compound & symmetry & method & remark & formation energy [eV/atom] \\
\hline
Zn2In4Se5S3 & Pm & r2SCAN+D3(BJ) & doubtful: it includes the strain energy of another functional's geometry & -0.72 \\
ordered SrHf$_{0.5}$Zr$_{0.5}$O$_3$ & P4/m, No. 83 & GGA-PBEsol & - & -3.45 \\